First-principles data

orthorhombic CsBaPtAu (Pmmn) by r²SCAN -> ρ_calc 8.07 g/cm3, formation energy with respect to competing phases 77 meV/atom, cohesive energy 3.51 eV per atom
cubic Pt2In3Pb (Pn-3m), hydrogen in an interstitial position (H_i) by PBEsol -> binding energy (BE) of one additional H atom -0.45 eV, volume change on inserting one H atom 4.5 Å³, change in total magnetization of the cell upon insertion of one H atom 0.00 Bohr magnetons
rhombohedral NiHfO3(10-14) (R-3) by r²SCAN+U -> surface energy per unit area 1.14 J/m²
orthorhombic Sc5As2 (Cmcm) by PBEsol -> bulk modulus B0 83 GPa
orthorhombic TaWCN (Pmm2) by PBEsol -> theoretical band gap Eg 0.00 eV
rhombohedral ScInO3 (R-3) by HSE06+D3 -> theoretical direct gap Eg^dir 5.29 eV, ρ_calc 5.80 g/cm3
monoclinic Zr4TiC5 (C2/m) by r²SCAN -> equilibrium crystal shape (ECS) elongation 1.01, Wulff shape flatness 1, area fraction of the dominant facet family in the Wulff shape 67 %, Wulff-shape surface energy Σγ_hkl A_hkl/ΣA_hkl 1.68 J/m², energy of formation for a particle 5 nanometres in size -0.756 eV per atom, equilibrium crystal shape (ECS) sphericity Ψ 0.81
anduoite (ruthenium diarsenide) by r²SCAN -> bulk modulus B0 163 GPa
cubic Ba4BiSe3 (Pm-3m) by r²SCAN+rVV10 -> bulk modulus B0 35 GPa
monoclinic LiPtAsS2 (P21) by r²SCAN -> abs(Ec↑ − Ec↓) 0.00 eV, interband spacing to the next-higher band at the electron band edge 1.12 eV, smallest separation ΔE_min to the next band for near-edge hole states 0.00 eV, effective hole mass mh* along the direction of smallest mass 0.69 m_0, largest principal effective mass of holes 4.44 m_0, magnitude of the exchange splitting of the valence band edge 0.00 eV
rhombohedral Y6ZrN6F2 (R-3m) by r²SCAN -> Wulff-shape surface energy Σγ_hkl A_hkl/ΣA_hkl 0.33 J/m², area fraction of the dominant facet family in the Wulff shape 81 %, Wulff shape flatness 8.76, equilibrium crystal shape (ECS) elongation 1, equilibrium crystal shape (ECS) sphericity Ψ 0.46
orthorhombic Ba3Y2Zr2Si16N28 (Cmm2) by r²SCAN -> bulk modulus B0 195 GPa
trigonal Cu2MgTe2 (P-3m1) by r²SCAN -> volume per atom 21.8 Å3/atom
tetragonal CdBeTe2 (I-42d) by HSE06 with spin-orbit coupling where it matters, averaged at 300 K, over all directions -> ⟨mh*⟩ (HSE06) 0.49 m_0
cubic SrLaAlTiO6 (F-43m) by evGW0 from r²SCAN -> Eg^dir (evGW₀) 5.42 eV
monoclinic lanthanum oxysulphate (C2/c) by HSE06 (remark: without LO-TO splitting) -> highest phonon wavenumber at q = 0 (without LO–TO splitting) 1179 cm⁻¹
monoclinic GeAsS3F(001) (C2/m) by HSE06, as a correction to r²SCAN+rVV10 (remark: about 2.7 eV less on a face of like energy) -> HSE06 E_vac − E_VBM at the most stable surface 8.19 eV, EA (HSE06) 5.29 eV
monoclinic Li6CoAs8O24 (C2) by r²SCAN+U -> maximum atomic magnetic moment μ_max 2.61 Bohr magnetons, saturation magnetisation μ_0M_s 0.00 T, FM stabilisation energy against the most favourable competing order -1 meV per magnetic atom
triclinic TcSn15Ge31Si16O (P1) by HSEsol (remark: the magnetic order is undecided) -> total magnetic moment per atom 0.05 μB/atom
tetragonal Sr3Sn4Se(310) (I4/mcm) by r²SCAN+rVV10 -> work function 3.68 eV
triclinic GdIn7TeSe19(10-2) (P1) by r²SCAN+rVV10 -> surface energy per unit area 0.24 J/m²
tetragonal Hf2Sb(001) (I4/mmm) by r²SCAN -> surface energy per unit area 1.16 J/m²
orthorhombic Cs2CdHfS4 (Fddd) by HSE06 -> theoretical band gap Eg 3.73 eV
clinopyroxene NaCrGe2O6 by r²SCAN+U -> bulk modulus B0 100 GPa
orthorhombic diyttrium trisulfide (Pnma) by r²SCAN -> ρ_calc 4.20 g/cm3, cohesive energy 5.81 eV per atom [lab value: Y2S3 (P21/m): cohesive energy = 5.91 eV per atom (heats of formation); Y2S3 (monoclinic, P21/m): density = 3.87 g/cm³ (theoretical density)]
monoclinic Ge5Se6 (C2/m) by r²SCAN+rVV10 -> volume per atom 22.3 Å3/atom
Li6Ba8Mg2NF23 (Imm2) by r²SCAN -> formation energy from the elements -3.63 eV per atom
rhombohedral MgIn2Se2S2 (R-3m) by HSE06 -> theoretical direct gap Eg^dir 2.14 eV
CdZn3Se4 (P-43m) by r²SCAN+rVV10 -> formation energy from the elements -0.79 eV per atom
tetragonal Ba6In2O8(O2) (I4/m), start: r²SCAN by G0W0@r²SCAN -> smallest direct energy gap from single-shot GW with r²SCAN orbitals and eigenvalues 4.72 eV, r2SCAN-based G0W0 direct–fundamental gap difference 0.08 eV
Ho2SiO5 (P21/c) by r²SCAN -> formation energy from the elements -3.69 eV per atom
orthorhombic Hf3GeSi5(133) (Cmcm) by r²SCAN -> work function 4.42 eV